Computed values

rev-vdW-DF2 gives CrSeTe (P3m1) a lattice constant a of 3.604 Å and a lattice constant c of 6.032 Å.